Simulation summary

formula; system; functional; remark; mean length of the stretching bonds [Å]; Cartesian force constant between the bond's two atoms (along the bond) [eV/Å²]; hydrogen-bond length from H to O [Å]
(101) surface of α-cristobalite SiO2 with 4.9 Q³ silanols/nm²; band of the O-H stretch of hydrogen-bonded OH bonded to Mo (one mode per cell) at the reacting site after the step O-MoCl3(OH)* + H2O → O-MoCl2(OH)2* + HCl (earlier: MoCl5 binds at O-H and loses Cl as HCl, then H2O replaces the grafted group's Cl with OH, releasing HCl), 1.6 nm² per periodic cell; r²SCAN+rVV10; the product may have lower forms; 0.996; 34.3; 1.66